DFT results

Zn2SnO4 (P4122) with Ti on 6.25% of the Zn sites (1.5×10²¹ cm⁻³), periodic array of neutral dopants, site beside 6 O, at the undoped r2SCAN lattice, site symmetry 2, no spin-orbit coupling by HSE06 on r²SCAN geometries (remark: not checked against measurements; unreliable, as the coarse k-mesh may polarize the carriers falsely) → spin splitting at the top of the valence band (E_minority − E_majority) 0.001 eV, conduction band edge spin splitting (minority minus majority) -0.002 eV